DFT results

Crystal	Symmetry	Functional	V/N [Å³/atom]
CdZnSiO4	P2/m	DFT-PBEsol	10.0
MnRu2Al5 intermetallic	No. 139	PET-OMat-S (machine-learned potential)	13.8
ordered Cs0.5K0.5MgSb0.5As0.5	No. 44	DFT-PBEsol	31.5
K2IrCl2Br4	C2/m	DFT-PBEsol	27.8